Calculated properties

With GGA-PBEsol, we obtain for Sr2ZrPbO6 (space group I4/m) a ΔHf of -2.6 eV atom⁻¹.